Simulation summary

As1 Br1 Cd2, atomically thin sheet, uniaxial strain of +1.6% in the sheet plane, transverse to the shortest primitive vector by GGA-PBE -> mean distance to the nearest neighbour 2.660 Å, height between the outermost atoms 3.914 Å, longest distance from Br to its first shell of neighbours 2.936 Å
orthorhombic Hf1 Si2 (Fddd, No. 70), fixed VSi$_{2}$ cell by GGA-PBE -> mean distance to the nearest neighbour 2.469 Å, mean distance from the Hf site to its 10 nearest neighbours 2.589 Å
hexagonal As1 Cr1 Ni1 (P-62m, No. 189), under +4.5% shear between [11-20] and [1-100] by GGA-PBEsol -> mean distance to the nearest neighbour 2.362 Å, shortest distance from Ni to its first shell of neighbours 2.286 Å, longest distance from Ni to its first shell of neighbours 2.858 Å
tetragonal Al2 Cu1 Ir1 (P4/mmm, No. 123), fixed CoCuAl$_{2}$ cell by GGA-PBE -> mean distance to the nearest neighbour 2.525 Å, mean distance from the Ir site to its 8 nearest neighbours 2.559 Å
rhombohedral In1 N2 Sc1 (R-3m, No. 166), (0001) biaxial strain, ε$_{∥}$ = -3.6%, ε$_{⊥}$ = 0 by GGA-PBEsol -> mean distance to the nearest neighbour 2.205 Å, shortest distance from In to its first shell of neighbours 2.261 Å, longest distance from In to its first shell of neighbours 2.261 Å
monoclinic Co1 Ge2 Pt3 Si2 (Pm, No. 6), fixed CoNi$_{3}$Ge$_{2}$Si$_{2}$ cell by GGA-PBE -> mean distance to the nearest neighbour 2.302 Å, mean distance from the Pt site to its 10 nearest neighbours 2.565 Å
tetragonal Ca2 Ga3 Pb3 (P-4m2, No. 115), fixed Ca$_{2}$Pb$_{3}$Si$_{3}$ cell by GGA-PBEsol -> mean distance to the nearest neighbour 3.142 Å, mean distance from the Ga site to its 12 nearest neighbours 3.183 Å
GeMoTe3, sheet by GGA-PBEsol -> mean distance to the nearest neighbour 2.603 Å, height between the outermost atoms 3.513 Å, lattice constant a 6.867 Å, mean distance from the Mo site to its 6 nearest neighbours 2.793 Å
rhombohedral C2 Hf1 Nb1 (R-3m, No. 166), fixed HfWC$_{2}$ cell by r²SCAN -> mean distance to the nearest neighbour 2.231 Å, mean distance from the Nb site to its 6 nearest neighbours 2.221 Å
Sb2 Se3, atomically thin sheet, fixed Sb$_{2}$S$_{3}$ cell by GGA-PBEsol -> mean distance to the nearest neighbour 2.656 Å, height between the outermost atoms 5.712 Å, mean distance from the Se site to its first shell of neighbours 2.701 Å
FeRu (P4/nmm), +3% biaxial strain in the (001) plane, other dimensions held by GGA-PBEsol -> mean distance to the nearest neighbour 2.540 Å, shortest distance from Fe to its first shell of neighbours 2.454 Å, longest distance from Fe to its first shell of neighbours 3.116 Å
ErVO4 (I-4m2, tetragonal), on the lattice of ErNbO4 by GGA-PBE -> mean distance to the nearest neighbour 1.972 Å, mean distance from the V site to its 6 nearest neighbours 1.971 Å